Calculated properties

Compound & Symmetry & Method & Remark & Result \\
\hline
A15 Mo & - & r²SCAN & - & distance between nearest molybdenum atoms 2.51 Å \\
Cu$_{2}$AsSeS$_{2}$ & Cmc2$_{1}$ & r²SCAN & - & imaginary dielectric function ε$_{2}$ (interband only) at 0.5 eV 13; imaginary dielectric function ε$_{2}$ (interband only) at 0.75 eV 10; imaginary dielectric function ε$_{2}$ (interband only) at 1 eV 8.5; imaginary dielectric function ε$_{2}$ (interband only) at 1.25 eV 6.4; imaginary dielectric function ε$_{2}$ (interband only) at 1.5 eV 4.5; imaginary dielectric function ε$_{2}$ (interband only) at 2 eV 2.5 \\
Hf$_{4}$C$_{3}$S & R-3m & r²SCAN & - & N(E$_{F}$) 0.25 per eV per atom \\
GdY$_{3}$Ni$_{4}$ & Pm & r²SCAN & - & n(Gd 5d) per atom summed over filled states 2.3; occupied Gd 5d band center relative to the Fermi level -2.04 eV; n(Gd 4f) per atom summed over filled states 7.0; occupied Gd 4f band center relative to the Fermi level -5.09 eV; n(Y 4d) per atom summed over filled states 2.1; occupied Y 4d band center relative to the Fermi level -1.99 eV \\
MnZrSe3 & P21/m & HSE & - & theoretical lowest direct bandgap 0.93 eV \\
Zr$_{4}$CoSi & P4/mcc & r²SCAN & - & imaginary dielectric function ε$_{2}$ (interband only) at 3 eV 15; imaginary dielectric function ε$_{2}$ (interband only) at 5 eV 8.5 \\
MgAg$_{5}$ & P-62m & r²SCAN & metallic, and in good metals electrons carry most of the heat & Wiedemann–Franz electronic thermal conductivity at 300 K 220 W/(m·K); K/μ 3.20; speed of longitudinal sound waves 3.83 km s⁻¹; transverse elastic wave velocity v$_{t}$ 1.80 km s⁻¹; average sound speed v$_{avg}$ 2.02 km s⁻¹; Θ$_{D}$ 233 K; κ$_{min}$ 0.62 W/(m·K) \\
BaNiPdSb$_{2}$ & I-4m2 & r²SCAN & - & abs(C$_{Q}$) for Ni 1.22 MHz; highest Ni NQR frequency 0.610 MHz; main component V$_{zz}$ of the EFG tensor at Pd 1.63 ×10²¹ V/m²; quadrupole asymmetry parameter for palladium 0.00; abs(C$_{Q}$) for Pd 26.1 MHz; highest Pd NQR frequency 7.82 MHz \\
Sr$_{2}$RhPtSn$_{4}$ & Amm2 & r²SCAN & metallic, and in good metals electrons carry most of the heat & K/μ 2.17; speed of longitudinal sound waves 3.55 km s⁻¹; transverse elastic wave velocity v$_{t}$ 1.90 km s⁻¹; average sound speed v$_{avg}$ 2.12 km s⁻¹; Θ$_{D}$ 216 K; κ$_{min}$ 0.48 W/(m·K) \\
BaLaCrO$_{4}$ & I4mm & r²SCAN+U shifted to the HSE06 gap & - & ordinary refractive index at 589 nm 2.14; index of refraction along c at a wavelength of 589 nm 2.20 \\
RbGeBr$_{2}$F & P2$_{1}$/m & HSE & - & theoretical lowest direct bandgap 4.49 eV; bandgap calculated with spin–orbit coupling (SOC) 4.39 eV \\
La2AgPdO6 & P-1 & r²SCAN & - & mean Bader atomic volume of silver 14.3 Å³; mean Bader atomic volume of lanthanum 17.8 Å³; mean Bader atomic volume of palladium 10.9 Å³; mean Bader atomic volume of oxygen 12.3 Å³ \\
La5B4N9 & Pbcm & r²SCAN & - & K/μ 1.97; speed of longitudinal sound waves 6.09 km s⁻¹; transverse elastic wave velocity v$_{t}$ 3.35 km s⁻¹; average sound speed v$_{avg}$ 3.73 km s⁻¹; Θ$_{D}$ 470 K; κ$_{min}$ 1.3 W/(m·K) \\
YCu2Te3 & C2/m & r²SCAN+rVV10 & - & rigidity modulus 13.7 GPa; elastic modulus (E) 36.7 GPa; Poisson ratio 0.34; theoretical density 6.18 g/cm3; bulk modulus 37.4 GPa; A^U 0.69 \\
PtAgTlH$_{6}$ & P312 & r²SCAN & - & DOS effective mass m$_{d}$* of the conduction band 0.55 m₀; effective density of states in the conduction band at 300 K 1e+19 per cm³; energy separation to the next conduction band 3.64 eV; effective mass of a hole (m*$_{h}$) 0.65 m₀; hole DOS effective mass 2.5 m₀; effective density of states at the valence band edge at 300 K 9.7e+19 per cm³ \\
Ba6Ag2AuI3 & C2/m & r²SCAN+rVV10 & - & mean Bader effective charge Q$_{B}$ of Ba 1.22 e; mean Bader effective charge Q$_{B}$ of Ag -1.47 e; mean Bader effective charge Q$_{B}$ of Au -1.72 e; mean Bader effective charge Q$_{B}$ of I -0.89 e \\
Sc$_{2}$MgGaN & P4/mmm & r²SCAN & - & mean Bader effective charge Q$_{B}$ of Sc 1.55 e; mean Bader effective charge Q$_{B}$ of Mg 1.61 e; mean Bader effective charge Q$_{B}$ of Ga -2.51 e; mean Bader effective charge Q$_{B}$ of N -2.19 e \\
KSn$_{2}$I$_{5}$ & I4/mcm & r²SCAN+rVV10 & - & E(VB) − E(VB−1) 0.00 eV \\
BaPb2Ti2O7 & R32 & r²SCAN & - & electron band mass 1.70 m₀ \\
NaBa$_{4}$B$_{10}$O$_{18}$BrF$_{2}$ & P2$_{1}$/c & r²SCAN & - & formation energy relative to the convex hull 0.0 meV per atom; cohesive energy per atom 6.39 eV atom⁻¹; theoretical density 4.04 g/cm3 \\
BaPt$_{6}$B$_{4}$ & P-3m1 & r²SCAN & metallic, and in good metals electrons carry most of the heat & K/μ 4.41; speed of longitudinal sound waves 4.27 km s⁻¹; transverse elastic wave velocity v$_{t}$ 1.78 km s⁻¹; average sound speed v$_{avg}$ 2.01 km s⁻¹; Θ$_{D}$ 238 K; κ$_{min}$ 0.69 W/(m·K) \\
Mg$_{2}$Rh$_{5}$BeB$_{2}$ & P4/mbm & r²SCAN & - & abs(C$_{Q}$) for Be 0.053 MHz; highest Be NQR frequency 0.026 MHz; main component V$_{zz}$ of the EFG tensor at B 0.28 ×10²¹ V/m²; quadrupole asymmetry parameter for boron 0.24; abs(C$_{Q}$) for B 0.277 MHz; highest B NQR frequency 0.140 MHz \\
CaScHfPt$_{2}$ & I-4m2 & r²SCAN & - & mean interband ε″ (800–2500 nm) 26 \\
Ca$_{2}$ZrO$_{4}$ & Pbam & r²SCAN & - & pressure derivative of the band gap 5.3 meV/GPa; theoretical bandgap volume deformation potential α$_{V}$ -0.70 eV; theoretical logarithmic volume derivative of the minimum direct bandgap -0.70 eV; bulk modulus 132 GPa \\
VCr & Pm-3m & r²SCAN & - & N(E$_{F}$) 0.96 per eV per atom \\
CdCo$_{4}$O$_{8}$ & C2/m & r²SCAN+U & - & total magnetic moment per atom 0.00 μB/atom \\
MnAu$_{4}$Zn$_{2}$ & I4/mmm & r²SCAN & - & formation enthalpy -0.18 eV atom⁻¹ \\
Y2NiTe & Cmcm & r²SCAN & - & unscreened free-electron (Drude) plasma energy 2.38 eV; minimum unscreened plasma energy over polarizations 1.06 eV; lowest bulk plasmon energy 14.63 eV; fraction of incident sunlight absorbed by an opaque specimen 58 %; visible transmittance T$_{vis}$ at a film thickness of 10 nm 38 %; spectral width of the indefinite-permittivity range 0.00 eV \\
Na$_{3}$Sm$_{2}$TmS$_{6}$ & C2/m & r²SCAN & 4f levels left out & theoretical lowest direct bandgap 2.93 eV \\
Ag(C$_{6}$H$_{6}$N$_{4}$)(PF$_{6}$) & P-1 & r²SCAN+rVV10 & - & electron band mass 2.00 m₀ \\
MnNb$_{3}$S$_{6}$ & P6$_{3}$22 & r²SCAN & - & main component V$_{zz}$ of the EFG tensor at Mn -2.67 ×10²¹ V/m²; quadrupole asymmetry parameter for manganese 0.00; abs(C$_{Q}$) for Mn 21.3 MHz; highest Mn NQR frequency 6.39 MHz; main component V$_{zz}$ of the EFG tensor at S 2.94 ×10²¹ V/m²; quadrupole asymmetry parameter for sulfur 0.73 \\
Sc$_{3}$NbRh$_{4}$ & P4/mmm & r²SCAN & - & volume per atom 16.3 Å3/atom \\